DFT results

skutterudite SrRu4Sb12 (r2SCAN lattice parameters and atomic positions) was studied in LAK + Boltzmann transport with a constant mean free path (remark: the same calculation in r2SCAN missed its lab check; may not be converged), where its low-field Hall coefficient R0 at T = 295 K equals 10.3 ×10⁻¹⁰ m³/C.

Within HSE06 on r2SCAN+rVV10 geometries, a free-standing (001) slab of polar orthorhombic (Pca21) Hf0.5Zr0.5O2 with 6 cation layers (polar axis c, Hf and Zr in alternate planes, at -3% biaxial strain, bare, faces named by its polarization as cut) (remark: not checked against measurements) is found to have a total energy of the uncleaved crystal at matching strain relative to that of undeformed monoclinic bulk (space group P21/c) of 161.2 meV per cation.

the coincidence interface of B20 CoSi(001) with two sheets of graphene (4 surface cells on 15 of graphene, rotated 15°, with graphene strained by 0.8% and -3%) was studied in r²SCAN (remark: this method missed its lab check; an idealized interface; the interface was relaxed in a higher electronic state; its electronic or magnetic state is unsure), where its work of adhesion equals 0.05 J/m^2.

An O atom (in CH3O3S; bonded to S, and to Hf of the surface; one of 2 alike) of reacted MeSO3H (split into CH3O3S (on Hf) and H (on O)) on amorphous HfO2 surface at a coverage of 6.7 OH per nm² (adsorbed at a surface density of 0.84 × 10¹⁴ per cm²) was studied in r2SCAN+rVV10 (remark: one small patch, and a learned potential made the glass; other products may be lower), where its length of the O–S bond equals 1.48 Å, its distance from adsorbate O to the bonded surface Hf atom equals 2.54 Å and its z − z(top heavy atom of the adsorbate-free surface) equals -1.9 Å.

Within r2SCAN on r2SCAN+rVV10 geometries, reacted SiMe3Cl (split into C2H6Si (on Ru), CH3 (on Ru) and Cl (on Al and Ru)) on bare, unpassivated (110) RuAl (adsorbed at a surface density of 1.00 × 10¹⁴ per cm²) (remark: other products may be lower) is found to have an adsorbate-modified work function of 4.38 eV.

Within r2SCAN+rVV10, tBuCOOH adsorbed on bare Cu2O(111) (adsorbed as the whole molecule, 0.81 per square nanometre) is found to have an adsorption-induced deformation energy of the surface of 0.45 eV, a molecular deformation energy on adsorption of 0.32 eV, an interaction energy of the deformed adsorbate and surface of -2.53 eV and a ΔEc,nl on adsorption (nonlocal dispersion term) of -0.35 eV.

an O vacancy with 2 N in place of 2 O beside it near the interface of amorphous Al2O3 on amorphous InGaZnO4 (distance from interface 1 into the amorphous InGaZnO4: 0.2 Å) was studied in HISS (remark: one site in one model; shallow levels aren't counted; includes a wider rearrangement of the stack), where its energetically favored charge state with the Fermi level at the top of the valence band of amorphous InGaZnO4 equals 4 e and its q at EF = E_CBM of amorphous InGaZnO4 equals 0.00 e.

the reaction CH3OH* → CH3O* + H* on Al/Ni-terminated NiAl(110) was studied in rev-vdW-DF2 (remark: this method missed its lab check), where its forward barrier Ea,fwd, referenced to the adsorbed reactant equals 0.53 eV and its energy of the activated complex relative to the reactant in the gas phase equals -0.18 eV.